crystal  symmetry  functional  remark  highest-frequency Γ mode without LO–TO splitting [cm^-1]
ZnCd2Al3Bi3S3  Cm  PBEsol  without LO-TO splitting  394